Simulation summary

A substitutional C impurity at the Mg site in magnesium cadmium telluride (Mg3CdTe4) in P-43m (ordered alloy) was studied in r2SCAN+rVV10, where its C local moment for q = +1 (PAW sphere) equals 0.14 μ_B, its C local moment for q = -1 (PAW sphere) equals 0.39 μ_B and its C local moment for q = -3 (PAW sphere) equals 0.38 μ_B.
Within r2SCAN meta-GGA, a substitutional C impurity at the O site in zircon-type ZrSiO4 (remark: the spin is unsure; this charge state isn't settled) is found to have a C local moment for q = +1 (PAW sphere) of 0.43 μ_B, a C local moment for q = 0 (PAW sphere) of 0.78 μ_B and a C local moment for q = -1 (PAW sphere) of 0.36 μ_B.